According to r2SCAN, a neutral Sr vacancy defect in SrCe$_{2}$O$_{4}$ in Fd-3m (Sr-rich) has a formation energy of 2.14 eV. According to r2SCAN, a neutral N vacancy defect in CaMg$_{2}$B$_{30}$C$_{6}$N$_{24}$ in P-3 (N-rich) has a formation energy of 7.35 eV. According to r2SCAN, a neutral Ga vacancy defect in HfAuGa in P-6m2 (Ga-rich) has a formation energy of 2.33 eV. At the r2SCAN level, a neutral O vacancy defect in NaTh$_{2}$(AsO$_{4}$)$_{3}$ in Cc (O-rich) shows a formation energy of 2.23 eV.